Simulation summary

LDA run on VMoN2 [P-3m1, trigonal], (10-10) facet, film thickness 7.3 Å (remark: doubtful: it includes the strain energy of another functional's geometry) finished: surface energy = 2.57 J/m^2
PBE run on InGaNAs [R3m, rhombohedral], (11-20) facet, film thickness 5.6 Å (remark: doubtful: the cell's symmetry or starting geometry may have kept it from a lower structure) finished: surface energy = 0.15 J/m^2
PBEsol+D3 run on zinc-blende aluminium phosphide, (110) facet, film thickness 13.5 Å (remark: doubtful: it includes the strain energy of another functional's geometry) finished: surface energy = 1.18 J/m^2
PBEsol run on D022 vanadium trialuminide, (100) facet, film thickness 7.5 Å (remark: doubtful: it includes the strain energy of another functional's geometry) finished: surface energy = 2.09 J/m^2
PBE run on HfNi2Si2 [I4/mmm, tetragonal], (100) facet, film thickness 5.6 Å (remark: doubtful: it includes the strain energy of another functional's geometry) finished: surface energy = 2.24 J/m^2
r2SCAN run on Ta2VC3 [Immm], (001) surface, 13.8 Å film (remark: doubtful: it includes the strain energy of another functional's geometry) finished: surface energy = 3.62 J/m^2
vdW-DF-C09 run on ZrTiO4 (zirconium titanate) [P2_1, monoclinic], (001) facet, film thickness 5.1 Å (remark: doubtful: it includes the strain energy of another functional's geometry) finished: surface energy = 2.58 J/m^2
PET-OMat-S (machine-learned potential) run on Ta2O5 [Cmmm], (010) surface, 19.7 Å film finished: surface energy = 0.63 J/m^2
PBEsol run on MoRu [P-6m2, hexagonal], (11-20) facet, film thickness 5.5 Å finished: surface energy = 3.02 J/m^2
PBEsol run on Pt2GeSi [P2_1/m, monoclinic], (010) facet, film thickness 3.6 Å finished: surface energy = 1.14 J/m^2
AM05 run on HgZn4Se4Te [Imm2], (100) surface, 6.3 Å film (remark: doubtful: it includes the strain energy of another functional's geometry) finished: surface energy = 0.34 J/m^2
BLYP run on low cristobalite (silicon dioxide), (100) facet, film thickness 10.2 Å (remark: doubtful: it includes the strain energy of another functional's geometry) finished: surface energy = 1.85 J/m^2; vs experiment: SiO2 (phase not stated): mean surface energy 0.287 J/m²
PBE run on ZrNbN2 [P-6m2, hexagonal], (11-20) facet, film thickness 7.7 Å finished: surface energy = 2.33 J/m^2
PBE run on Ga2InPAs2 [I-4m2], (100) surface, 8.1 Å film (remark: doubtful: it includes the strain energy of another functional's geometry) finished: surface energy = 0.52 J/m^2
r2SCAN run on SrAg2Hg [Cmcm], (001) surface, 15.1 Å film (remark: doubtful: it includes the strain energy of another functional's geometry) finished: surface energy = 0.75 J/m^2
PBE run on Zn5S3Te2 [C2, monoclinic], (100) facet, film thickness 4.5 Å (remark: doubtful: it includes the strain energy of another functional's geometry) finished: surface energy = 0.56 J/m^2
PBE run on TaNbN2 [P-3m1], (10-10) surface, 7.5 Å film (remark: doubtful: it includes the strain energy of another functional's geometry) finished: surface energy = 2.15 J/m^2
PBEsol run on PdAg3 [P-6m2, hexagonal], (11-20) facet, film thickness 4.2 Å finished: surface energy = 1.36 J/m^2
PBE run on TiSiO4 (titanium orthosilicate) [Cmmm, orthorhombic], (100) facet, film thickness 9.4 Å finished: surface energy = 0.70 J/m^2
PBEsol run on trigonal LN, (11-20) facet, film thickness 10.1 Å (remark: doubtful: it includes the strain energy of another functional's geometry) finished: surface energy = 1.22 J/m^2
PBE run on BiSeI (bismuth selenoiodide) [Pnma, orthorhombic], (010) facet, film thickness 8.4 Å finished: surface energy = 0.18 J/m^2
MACE-MPA-0 (machine-learned potential) run on B2AsSb [R3m, rhombohedral], (11-20) facet, film thickness 7.2 Å finished: surface energy = 0.70 J/m^2
PBEsol run on HfZrN2 [R-3m], (10-10) surface, 3.7 Å film finished: surface energy = 2.87 J/m^2
optB88-vdW run on MnP-type platinum monogermanide, (001) facet, film thickness 12.1 Å (remark: doubtful: it includes the strain energy of another functional's geometry) finished: surface energy = 1.19 J/m^2
vdW-DF2 run on CsNiCl3 [P63/mmc], (11-20) surface, 7.1 Å film (remark: doubtful: it includes the strain energy of another functional's geometry) finished: surface energy = 0.36 J/m^2
TPSS run on PbF2 [Fm-3m], (111) surface, 13.8 Å film (remark: doubtful: it includes the strain energy of another functional's geometry) finished: surface energy = 0.17 J/m^2
PBE+D3(BJ) run on orthorhombic Cu2GeSe3 [Imm2], (100) surface, 4.0 Å film (remark: doubtful: it includes the strain energy of another functional's geometry) finished: surface energy = 0.50 J/m^2
vdW-DF2 run on MgSnSSe [R3m, rhombohedral], (11-20) facet, film thickness 5.9 Å (remark: doubtful: it includes the strain energy of another functional's geometry) finished: surface energy = 0.34 J/m^2
PBEsol run on B27-titanium monoboride, (001) facet, film thickness 6.8 Å finished: surface energy = 3.41 J/m^2
PBEsol run on GeSiO4 [P21/c], (010) surface, 4.3 Å film finished: surface energy = 1.12 J/m^2
revPBE run on W3Re [R-3m, rhombohedral], (0001) facet, film thickness 5.4 Å (remark: doubtful: it includes the strain energy of another functional's geometry) finished: surface energy = 3.26 J/m^2
PET-OMat-S+D3(BJ) (machine-learned potential) run on tetragonal rutile stannic oxide, (100) facet, film thickness 12.0 Å finished: surface energy = 1.44 J/m^2